Computed values

Crystal & Symmetry & Case & Functional & Remark & Defect formation energy [eV] \\
\hline
BaCuBi & No. 187 & neutral vacant Bi site, 24-atom cell, μ_i = μ_i(pure element) & r2SCAN & - & 3.45 \\
Ga₇As₅Sb₂ & No. 1 & neutral As-on-Sb antisite (site 2 of 2), 28-atom cell, μ_i = μ_i(pure element) & HSE06 & - & -0.51 \\
CdZn₅SSe₅ & No. 8 & neutral Zn self-interstitial, 36-atom cell, μ_i = μ_i(pure element) & r2SCAN & - & 2.60 \\
CaYIr₂Ga & No. 5 & neutral vacant Ga site, 35-atom cell, μ_i = μ_i(pure element) & r2SCAN & - & 2.83 \\
ZrPt5Zn4 & P4/mmm & neutral Pt interstitial, 40-atom cell, from the pure elements & GAM & doubtful: it includes the strain energy of another functional's geometry & 6.40 \\
CsH₄AlO₂F₄ & No. 15 & neutral Al self-interstitial, 24-atom cell, μ_i = μ_i(pure element) & LDA & doubtful: it includes the strain energy of another functional's geometry & 1.53 \\
GaAl₆P₄As₃ & No. 44 & neutral As-on-Al antisite (next to 1 As and 3 P), 28-atom cell, μ_i = μ_i(pure element) & HSE06 & doubtful: it includes the strain energy of another functional's geometry & 3.04 \\
PtSeTe & No. 156 & neutral vacant Se site (site 2 of 4), 36-atom cell, μ_i = μ_i(pure element) & PET-OMat-S (machine-learned potential) & doubtful: it includes the strain energy of another functional's geometry & 1.63 \\